Calculated properties

Crystal, Symmetry, Theory, ρ [g cm⁻³], E_compound − E_competing phases [meV per atom], Cohesive energy [eV atom⁻¹]
Sn4AuCs3, "R3m, no. 160", r²SCAN, 4.55, 127, 2.61
Al3VO12H12, "R-3, no. 148", r2SCAN+rVV10, 2.86, 4, 4.66